DFT results

Within transition-state theory on optB88-vdW//r2SCAN+rVV10, the reaction HfCp(NMe2)3 → C11H22HfN3* + H* (by C-H scission; HfCp(NMe2)3 = (cyclopentadienyl)tris(dimethylamido)hafnium) at a full inhibitor layer of HCOOH (bound by HCOOH → CHO2* + ½ H2; 6.7 per nm²) on clean (111) facet of Cu (1.48 nm² cell, gas at 10 Pa) (remark: not checked against measurements; an unconfirmed saddle; the inhibitors move aside, over an unknown barrier; with estimated vibrations) is found to have an Arrhenius activation energy of the reaction from the adsorbed state at 250 °C of 0.54 eV, a log k (base 10, k in s⁻¹) for the surface reaction from the adsorbed state at 250 °C of 7.5, a base-10 logarithm of the reverse rate coefficient in s⁻¹ at 250 °C of 5.9 and a log10 γ (γ = reaction probability per collision) at 250 °C of -1.6.